SevenNet-l3i5 (machine-learned potential) predicts that SnHf$_{3}$O$_{8}$ in Immm, No. 71 has a ΔE$_{f}$ of -3.05 eV atom⁻¹.
PBE predicts that ordered LaAl$_{0.5}$Ga$_{0.5}$O$_{3}$ in R$\bar{3}$, No. 148 has a ΔE$_{f}$ of -2.99 eV atom⁻¹.